Computed values

ScGe (I41/amd) by HSE06 -> calculated bandgap 0.00 eV
Ba3In2O5Se (P4/mmm) by HSE06 -> calculated bandgap 1.45 eV
NbGeTe4 (Cmc2_1) by HSE06+D3(BJ) -> calculated bandgap 0.00 eV
W3Mo3Al2 (R32), (10-10) facet, 4.0 Å film by HISS -> calculated bandgap 0.00 eV
YPd5Al2 (I4/mmm), (100) facet, 8.2 Å film by PBEsol -> calculated bandgap 0.00 eV
TaRh2Al, (110) film, about 10 Å thick by HISS -> calculated bandgap 0.00 eV
PdZn3 (I4/mmm), (100) surface, 9.2 Å film by r2SCAN+SOC -> calculated bandgap 0.00 eV
Cu2CdGeS3Se (Cm), (010) facet, 3.9 Å film by HSE03 -> calculated bandgap 2.61 eV
CoPtIr2Ge2Si6 (Pm) by HSE06 -> calculated bandgap 0.00 eV
Ir3Ni (P4/mmm), (110) facet, 5.7 Å film by PBEsol -> calculated bandgap 0.00 eV
GaSF (P3m1), sheet, 1 layer by r2SCAN+D3(BJ) -> calculated bandgap 4.12 eV
Tl2O (R-3m) by r2SCAN+rVV10 -> calculated bandgap 0.74 eV
PVS4 (C2/m) by HSE06+D3(BJ) (remark: doubtful) -> calculated bandgap 0.47 eV
V2CGe (P6_3/mmc), (11-20) facet, 7.4 Å film by HSE06 -> calculated bandgap 0.00 eV [expt.: bulk V2CGe (MAX phase, P63/mmc): band gap = 0 eV (a metal, no gap)]
Nb3WSe8 (Cm) by HISS -> calculated bandgap 0.00 eV
In2AlSb3 (Pmmn), (010) surface, 11.7 Å film by r2SCAN-L -> calculated bandgap 0.00 eV